DFT results

WZrC (P3m1)
functional: DFT (PBEsol)
theoretical density: 11.26 g/cm3
average nearest-neighbor distance: 2.178 angstrom
length of lattice vector a: 3.115 angstrom
unit-cell parameter c: 5.039 angstrom
average Zr-site bond length (3 nearest neighbors): 2.266 angstrom